First-principles data

According to DFT (r2SCAN), the (110) surface of CaAlB3O7 (Cmme) (ending in half a plane of BO over O, from the bulk band edges) has an ionization potential (IP) of 8.28 eV. At the DFT (r2SCAN) level, the (001) Ca₅Ge₃O₁₁ surface (No. 2) (2 O termination above Ca, a half layer of Ca and Ge, from the bulk band edges) shows an ionization potential (IP) of 5.43 eV. According to DFT (r2SCAN), the (011̄5) strontium orthovanadate surface (No. 166) (O termination above 2 O, from the bulk band edges) has an ionization potential (IP) of 6.81 eV. According to DFT (r2SCAN), the (110) yttrium vanadate surface (No. 141) (2 O termination above YV, from the bulk band edges) has an ionization potential (IP) of 8.14 eV. According to r2SCAN+U, the (01-12) surface of NiF3 (R-3) (ending in F over 2 F, from the bulk band edges) has an ionization potential (IP) of 9.84 eV. At the r2SCAN+rVV10 level, the (311̄) ordered Cs₀.₄Li₀.₆I surface (No. 12) (Li termination above Cs, from the bulk band edges) shows an ionization potential (IP) of 5.63 eV. At the DFT (r2SCAN) level, a (001)-oriented surface of yttrium tin fluoride YSnF₇ (No. 14) (F termination above F, F (out of SnF), Sn (out of SnF) and 2 F, from the bulk band edges) shows an ionization potential (IP) of 11.28 eV. According to DFT (r2SCAN), a (101̄1)-oriented surface of calcium gallium nitride Ca₆GaN₅ (No. 193) (CaN termination above Ca, from the bulk band edges) has an ionization potential (IP) of 3.58 eV. At the r2SCAN+rVV10 level, the (0001) alpha-NaFeO2-type KBiSe₂ surface (a half layer of K termination above Se, from the bulk band edges) shows an ionization potential (IP) of 2.22 eV. According to DFT (r2SCAN), a (111)-oriented surface of yttrium gallium sulfide Y₃GaS₆ (No. 36) (Y termination above S, from the bulk band edges) has an ionization potential (IP) of 5.93 eV. According to r2SCAN+rVV10, the (111̄) CuInTeS surface (No. 9) (Te termination above In, from the bulk band edges) has an ionization potential (IP) of 5.00 eV. At the DFT (r2SCAN) level, the (101̄) Cu₂InAlSeS₃ surface (No. 1) (S termination above In, S and Al, from the bulk band edges) shows an ionization potential (IP) of 5.38 eV.